Calculated properties

hexagonal barium monotelluride [#194] by r2SCAN+rVV10 → mean Bader basin volume (Ba) 30.0 Å³, mean Bader basin volume (Te) 57.3 Å³